Simulation summary

Q: What does HSE06 give for CuAgAl2S3Te (P1) (P1 configuration, 50% heteroatomic pairs)?
A: The energy measured from that of the P1 ordering with an unlike-pair fraction of 67% is 57.19 meV per atom.

Task: estimate the PBE0+SOC result for MgIn2SeSTe2 (Cm) (remark: doubtful: it includes the strain energy of another functional's geometry).
Answer: energy measured from that of the P1 ordering with an unlike-pair fraction of 67% 12.62 meV per atom

Q: What does GAM give for Zr3S2Te2Se2 (P1) (P1 configuration, 40% heteroatomic pairs) (remark: doubtful: it includes the strain energy of another functional's geometry)?
A: The energy measured from that of the P1 ordering with an unlike-pair fraction of 67% is -0.591 meV per atom.

Task: estimate the r2SCANh result for Zn5Te2SSe2 (P1) (P1 order with 61% unlike pairs) (remark: doubtful: it includes the strain energy of another functional's geometry).
Answer: energy measured from that of the P1 ordering with an unlike-pair fraction of 67% 0.063 meV per atom